Computed values

Formula & Space group & Functional & Result \\
\hline
ScTiSnC & P$\bar{3}$m1 & r²SCAN & mean Bader charge (Sc) 1.61 e; mean Bader charge (Ti) 1.51 e; mean Bader charge (Sn) -0.94 e; mean Bader charge (C) -2.17 e \\
NaNbO$_2$ & P6$_3$/mmc & r²SCAN & mean Bader charge (Na) 0.86 e; mean Bader charge (Nb) 1.80 e; mean Bader charge (O) -1.33 e \\
ScZr2Pd & I4/mmm & r²SCAN & mean Bader charge (Sc) 1.37 e; mean Bader charge (Zr) 0.18 e; mean Bader charge (Pd) -1.72 e \\
HoH3 & P-3c1 & r²SCAN & mean Bader charge (Ho) 1.89 e; mean Bader charge (H) -0.63 e \\
SrMgGa$_2$Al$_2$ & P$\bar{3}$m1 & r²SCAN & mean Bader charge (Sr) 1.32 e; mean Bader charge (Mg) 1.52 e; mean Bader charge (Ga) -1.80 e; mean Bader charge (Al) 0.38 e \\
RaCeAgSe$_3$ & Cmcm & r²SCAN+rVV10 & mean Bader charge (Ag) 0.13 e; mean Bader charge (Ra) 1.50 e; mean Bader charge (Ce) 1.79 e; mean Bader charge (Se) -1.14 e \\
TlMnNpCl$_6$ & P$\bar{3}$1c & r²SCAN+U & mean Bader charge (Tl) 0.80 e; mean Bader charge (Mn) 1.47 e; mean Bader charge (Np) 2.12 e; mean Bader charge (Cl) -0.73 e \\
Sc$_3$Fe$_2$Zn & P4/mmm & r²SCAN & mean Bader charge (Sc) 1.38 e; mean Bader charge (Fe) -1.39 e; mean Bader charge (Zn) -1.38 e \\
TiNbGa$_2$ & Amm2 & r²SCAN & mean Bader charge (Ti) 1.27 e; mean Bader charge (Nb) 0.76 e; mean Bader charge (Ga) -1.01 e \\
V$_3$Si & I$\bar{4}$2m & r²SCAN & mean Bader charge (V) 0.52 e; mean Bader charge (Si) -1.57 e \\
CaPd$_4$In$_6$ & P$\bar{6}$m2 & r²SCAN & mean Bader charge (Ca) 1.45 e; mean Bader charge (Pd) -0.86 e; mean Bader charge (In) 0.33 e \\
alpha-quartz-type BeF$_2$ & - & r²SCAN & mean Bader charge (Be) 1.79 e; mean Bader charge (F) -0.90 e \\
NaSm$_3$GeS$_7$ & P6$_3$ & r²SCAN & mean Bader charge (Na) 0.82 e; mean Bader charge (Sm) 1.98 e; mean Bader charge (Ge) 1.44 e; mean Bader charge (S) -1.17 e \\
Cu$_2$Au$_6$In & C2/m & r²SCAN & mean Bader charge (Cu) 0.35 e; mean Bader charge (Au) -0.26 e; mean Bader charge (In) 0.85 e \\
Sr$_4$TiMo$_3$O$_{12}$ & P2/m & r²SCAN+U & mean Bader charge (Sr) 1.63 e; mean Bader charge (Ti) 2.36 e; mean Bader charge (Mo) 2.34 e; mean Bader charge (O) -1.33 e \\
MnZr$_5$N$_6$ & C2/m & r²SCAN & mean Bader charge (Mn) 1.28 e; mean Bader charge (Zr) 2.06 e; mean Bader charge (N) -1.93 e \\
FeNb$_3$Se$_8$S$_2$ & Pm & r²SCAN+rVV10 & mean Bader charge (Fe) 0.94 e; mean Bader charge (Nb) 1.68 e; mean Bader charge (Se) -0.52 e; mean Bader charge (S) -0.89 e \\
ZrCuZn & P$\bar{6}$m2 & r²SCAN & mean Bader charge (Zr) 1.27 e; mean Bader charge (Cu) -0.73 e; mean Bader charge (Zn) -0.54 e \\
Sc$_2$CuGa & Fm$\bar{3}$m & r²SCAN & mean Bader charge (Sc) 1.48 e; mean Bader charge (Cu) -1.26 e; mean Bader charge (Ga) -1.69 e \\
FeCo2 & P-3m1 & r²SCAN & mean Bader charge (Fe) 0.26 e; mean Bader charge (Co) -0.13 e \\
MgPd2Cu & I4/mmm & r²SCAN & mean Bader charge (Mg) 1.60 e; mean Bader charge (Pd) -0.84 e; mean Bader charge (Cu) 0.08 e \\
Hf$_6$CrBi$_2$ & P$\bar{6}$2m & r²SCAN & mean Bader charge (Hf) 0.84 e; mean Bader charge (Cr) -1.68 e; mean Bader charge (Bi) -1.68 e \\
LaAg4Al2 & I4/mmm & r²SCAN & mean Bader charge (La) 1.53 e; mean Bader charge (Ag) -0.71 e; mean Bader charge (Al) 0.65 e \\
Na3ScSi2O7 & Pnma & r²SCAN & mean Bader charge (Na) 0.89 e; mean Bader charge (Sc) 2.17 e; mean Bader charge (Si) 3.31 e; mean Bader charge (O) -1.64 e \\